DFT results

Formula  Symmetry  System  Functional  Remark  Result
the gas-phase protolysis Mo(N(CH3)2)4 + CH3OH → Mo(N(CH3)2)3(CH3O) + HN(CH3)2  -  -  ωB97X-D3(BJ)  -  activation entropy at 298 K and 1 bar relative to the separated reactants on the singlet surface -172.2 J/(mol K); ZPE correction to the singlet barrier height measured from the isolated reactants -0.8 kJ/mol
aqueous cleavage of the B-N bond of B(OH)2-NHBH2 (a cluster model of boron nitride) by HF2⁻  -  3 further explicit waters, etchant at 1 mol/L, associative path  ωB97M-V/SMD//B3LYP-D4  this method missed its lab check; in ωB97M-V/SMD it lies below a neighboring minimum, so is no barrier from that side  Gibbs free energy of TS3 (B-N bond cleavage) relative to the separated reactants at 25 °C 57.4 kJ/mol
carbon–scandium neutral-atom pair in isolation  -  lowest electronic state found  scalar-relativistic r2SCAN  -  splitting between the two lowest-energy electron configurations found (R = 0.15 Å) 0.10 eV; splitting between the two lowest-energy electron configurations found (R = 0.2 Å) 0.06 eV; splitting between the two lowest-energy electron configurations found (R = 0.25 Å) 0.01 eV; splitting between the two lowest-energy electron configurations found (R = 0.3 Å) 0.32 eV; splitting between the two lowest-energy electron configurations found (R = 0.6 Å) 0.09 eV; splitting between the two lowest-energy electron configurations found (R = 0.7 Å) 0.56 eV
P42/nmc-phase ZrO2 whose cation sites are 6.25% Sc and whose O sites are 1.56% vacant, the vacancies compensating the dopant  -  clamped to the polar phase's (111) plane at -1% biaxial strain, in its own lowest orientation, one quasi-random Zr30Sc2O63 cell  LDA  not checked against measurements  mean optical dielectric constant 5.55
non-crystalline Ga-Zn oxide of metal composition Ga:Zn = 1:1  -  Zn atom (bonded to 4 O at 1.93 to 2.20 Å), defect-free, quenched sample 2  r²SCAN  such values missed their lab check; a learned potential made the glass  ⁶⁷Zn NMR quadrupolar coupling parameter C_Q 23.6 MHz; electric-field-gradient (EFG) asymmetry η 0.38
iron–thallium neutral-atom pair in isolation  -  lowest electronic state found, relative to the separate atoms  scalar-relativistic CCSD(T)  not checked against measurements; less sure, as one determinant describes the pair poorly  interatomic potential energy U(r) at r = 0.9 Å 286.5 eV
Os2Al3  I4/mmm  interstitial Os, in an open site, not as a dumbbell, lowest such form found  RPBE + dilute-defect thermodynamics  not checked against measurements; uses lower magnetic states in which it wasn't relaxed  apparent defect formation energy at 300 °C, stoichiometric composition 6.41 eV; effective formation energy at 300 °C with 0.2 at.% excess Al 7.18 eV; effective formation energy at 300 °C with 0.2 at.% excess Os 5.63 eV
Cu_6/(2×1)-O/Mo(110) (θ_O = 0.5 ML, O at 3-fold hollow sites)  -  lowest form found, unreacted with the surface  PBEsol  the same calculation in r2SCAN+rVV10 missed its lab check; a larger cell may hold a lower, longer shape; rests on an intact structure that is metastable against reacting with the surface  energy required to break up into separate 4- and 2-atom clusters on the surface 0.17 eV
cobalt–xenon neutral-atom pair in isolation  -  lowest electronic state found, relative to the separate atoms  scalar-relativistic PBE0  not checked against measurements  interatomic potential energy U(r) at r = 2.2 Å 1.236 eV; interatomic potential energy U(r) at r = 2.4 Å 0.608 eV; interatomic potential energy U(r) at r = 2.6 Å 0.349 eV; interatomic potential energy U(r) at r = 2.8 Å 0.252 eV
AlMe2Cl adsorbed on Si(110) with one H on each top Si atom  -  coverage 0.80 per nm², intact  RPA+rSE@PBEsol//r2SCAN+rVV10  not checked against measurements; counts from the monomer, though the vapour can be largely dimers  E_slab+ads − E_slab − E_ads,free -0.49 eV
reaction Al(dmap)Cl2* → AlCl2* + dmap* on Al-terminated θ-CuAl2(001)  -  dmap: 1-dimethylamino-2-propoxide  rev-vdW-DF2  this method puts whole depositions too far uphill  ΔrE for separately adsorbed species 0.29 eV
amorphous multicomponent oxide with In, Ga and Zn cations in a mole ratio of 4:2:3  -  In atom (bonded to 5 O; 3.86 Å from the defect) at interstitial H (charge +1; as a hydroxyl; nearest metals Zn at 2.3 Å, Zn at 2.4 Å, In at 2.7 Å, In at 2.8 Å and Ga at 2.9 Å)  r²SCAN  not checked against measurements; a learned potential made the glass; the structure isn't a minimum in HSE06; includes a lasting rearrangement of the glass; without the cell's charged background, about 0.2 eV higher per unit of positive charge; with the core hole its sign may differ  In 1s XPS binding energy shift (initial-state approximation) referenced to the mean of all In sites in the defect-free film 0.09 eV; defect-induced initial-state shift in the In 1s binding energy of the same atom 0.03 eV
In adatom on a free-standing 1H-WSe2 monolayer with two neighbouring V_Se2 column vacancies, top and bottom Se missing in each  -  -  RPBE on r2SCAN+rVV10 geometries  the same calculation in r2SCAN+rVV10 missed its lab check; the highest hop lies on one face, not in the crossing  transition-state energy relative to the isolated atom, for passage through the sheet -0.68 eV; energy relative to an adatom on the pristine sheet at the transition state for passing through -0.58 eV
gas-phase dissociation TiCl3(OEt)⁻ → TiCl3 + OEt⁻  -  -  ωB97M-V//ωB97X-D3(BJ)  not checked against measurements  dissociation energy at 0 K 4.69 eV
Al(CH3)2Cl···N2H4 precursor complex on the gas-phase protolysis pathway to Al(NH2NH)(CH3)Cl + CH4  -  singlet  PW6B95-D3(BJ)//ωB97X-D3(BJ)  not checked against measurements  H_rel (298 K, separated reactants as zero) -118.8 kJ/mol
a-InGaZnO4 (cooling rate 3 K/ps)  -  O atom (bonded to 1 In and 3 Zn; 3.18 Å from the defect) at interstitial H (charge +1; as a hydroxyl; nearest metals Zn at 2.3 Å, In at 2.7 Å, In at 2.7 Å, In at 2.8 Å and Zn at 3.0 Å)  r²SCAN  not checked against measurements; a learned potential made the glass; without the cell's charged background, about 0.2 eV higher per unit of positive charge; with the core hole its sign may differ  O 1s XPS binding energy shift (initial-state approximation) referenced to the mean of all O sites in the defect-free film 0.00 eV; defect-induced initial-state shift in the O 1s binding energy of the same atom 0.11 eV
gas-phase reaction BiH2(OMe) → BiH3 + HCHO  -  -  CCSD(T)//PBE0-D3(BJ)  not checked against measurements  enthalpy of reaction at 298 K 76.5 kJ/mol
gas-phase ligand exchange between RuOF4 and Al(CH3)3 to form RuO(CH3)F3 and Al(CH3)2F  -  -  ωB97M-V//ωB97X-D3(BJ) (ωB97X-V for some structures)  not checked against measurements  H(TS) − H(separated reactants) at 298 K on the singlet (S = 0) surface -27.9 kJ/mol
oxygen–magnesium neutral-atom pair in isolation  -  lowest electronic state found, relative to the separate atoms  scalar-relativistic MP2  not checked against measurements  interatomic potential energy U(r) at r = 0.3 Å 1022.2 eV; interatomic potential energy U(r) at r = 0.35 Å 705.6 eV; interatomic potential energy U(r) at r = 0.4 Å 495.8 eV; interatomic potential energy U(r) at r = 0.45 Å 354.8 eV; interatomic potential energy U(r) at r = 0.5 Å 258.7 eV; interatomic potential energy U(r) at r = 0.6 Å 145.6 eV
the gas-phase dissociative ionization e⁻ + SbH2(SiMe3) → SbH(SiMe3) + H⁺ + 2 e⁻  -  -  r2SCAN-D4//ωB97X-D3(BJ)  not checked against measurements  thermodynamic threshold energy at 0 K 16.32 eV
the reaction Ru(PhEt)* → Ru* + PhEt* on Ru(10-15)  -  PhEt: ethylbenzene  harmonic transition-state theory on rev-vdW-DF2  this method missed its lab check on barriers; the barrier may be too low, as DFT didn't follow the whole path  base-10 logarithm of the forward reaction rate constant in s⁻¹ at 200 °C 3.4; base-10 logarithm of the forward reaction rate constant in s⁻¹ at 300 °C 5.0; base-10 logarithm of the forward reaction rate constant in s⁻¹ at 400 °C 6.2; log10 of the reverse reaction rate per site in s⁻¹ at unit coverages and 300 °C 6.7
gaseous NiF  -  name: nickel monofluoride  binary-encounter-Bethe (BEB) theory on Hartree-Fock orbitals with an ωB97M-V threshold  not checked against measurements; Hartree-Fock's electronic state may differ from DFT's  total cross section for ionization by electron impact at 70 eV 3.94 Å²; total cross section for ionization by electron impact at 100 eV 4.09 Å²; total cross section for ionization by electron impact at 200 eV 3.75 Å²; total cross section for ionization by electron impact at 500 eV 2.59 Å²; total cross section for ionization by electron impact at 1000 eV 1.71 Å²
wurtzite BeO  P6_3mc  nearest-neighbor V_Be–V_O pair, charge -2, atom: O with 3 Be at 1.54 to 1.55 Å, 1.8 Å from the defect  HSE06 ΔSCF on r2SCAN geometries  such values missed their lab check  O 1s core-level binding energy shift from the defect-free crystal -2.79 eV
conversion of adsorbed TaCl5 and adsorbed AlCl2 into adsorbed TaCl4 and adsorbed AlCl3 on Al-terminated Al3Ta(110)  -  -  harmonic transition-state theory on optB88-vdW//rev-vdW-DF2  the same calculation in rev-vdW-DF2 missed its lab check on barriers  base-10 logarithm of the per-site forward rate constant in s⁻¹ at 200 °C and unit coverages 11.3; base-10 logarithm of the per-site forward rate constant in s⁻¹ at 300 °C and unit coverages 11.4; base-10 logarithm of the per-site forward rate constant in s⁻¹ at 400 °C and unit coverages 11.5
Ge  -  Ti_Ge center, net spin 1 μB at charge -1 and 2 μB at charge -2, in a metastable form at charge -1  DD-r2SCAN + one-dimensional multiphonon theory with HSE06 coupling  it has rearranged away from the named sites; a lower state was found; one charge would lose its carrier to a band; this level is far from its measurements; from an extrapolated curve; such values missed their lab check badly, and real capture can be far faster  σn (direct multiphonon, 300 K, q = -1) 2e-18 cm²
Zn-O bond cleavage in Zn(OH)(H2O)2-OIn(OH)2(H2O) (a cluster model for In, Ga, Zn or Sn oxides such as IGZO or ITO) by aqueous HCl  -  3 further explicit waters, etchant at 1 mol/L, its parts already together, a path on which the metal first binds the new group  ωB97M-V/SMD//B3LYP-D4  this method missed its lab check; includes the metal's uptake of water; the metal may hold too few waters; forms with a further bridge, which can be much lower, were left out  ΔE_elec of the reactant complex vs. separated reactants -124.0 kJ/mol; electronic energy of the first transition state (Zn-Cl bond formation) relative to the separated reactants -124.0 kJ/mol; ΔE_elec (separated reactants → INT, bond intact, new metal-bound group other than H2O) -151.0 kJ/mol; electronic energy of the second transition state (Zn–O bond breaking) with respect to the isolated reactants -121.0 kJ/mol; electronic energy of the post-reactive complex measured from the reactants at infinite separation -141.6 kJ/mol
aqueous cleavage of the Si-O bond of Si(OH)2(O⁻)-OSiH3 (a cluster model of SiO2 in an alkali) by H3PO4  -  3 further explicit waters, etchant at 1 mol/L, an alternative to the lowest path found, associative path  r2SCAN-D4/SMD//B3LYP-D4  this method missed its lab check  ΔG‡(25 °C, largest rise from reactants or any earlier minimum) 67.6 kJ/mol
CH-covered Si-terminated C54-TiSi2(111)  -  1.36 nm² cell  rev-vdW-DF2  not checked against measurements; the surface itself rearranges; at best metastable in rev-vdW-DF2  mean energy of formation per adsorbate from CH4(g) and H2(g) at 12.5 per nm² 1.68 eV
m-HfO2  -  Ir_Hf center, net spin 1 μB at charge 0 and 0 μB at charge -1  r²SCAN  the host also self-traps holes; such barriers missed their lab check, and real ones can be far lower  Marcus activation energy for hole capture by the defect in charge state -1 0.43 eV
amorphous Al2O3 with 7.2 OH/nm²  -  MoO2Br2 adsorbed, 1.11 nm² cell  rev-vdW-DF2//r2SCAN+rVV10  not checked against measurements; includes a surface proton's move; one patch of a glass that a learned potential made; the slab has a lower form  energy change on adsorption of the intact molecule (negative if bound) -1.42 eV
the reaction CH2C(C)N* → CH2CC* + N* on Si-terminated hexagonal MoSi2(10-11)  -  -  rev-vdW-DF2  -  d(C–N) at the transition state for the bond being cleaved 2.12 Å; magnitude of the imaginary vibrational wavenumber at the saddle point, slab kept rigid 302 cm⁻¹; Q_ads^TS (Bader, net) -3.17 e; ΔZPE‡ (forward) -0.08 eV
gas-phase reaction SnH3(NH2) → SnH2 + NH3  -  -  CCSD(T)//PBE0-D3(BJ)  not checked against measurements  enthalpy of reaction at 298 K 62.6 kJ/mol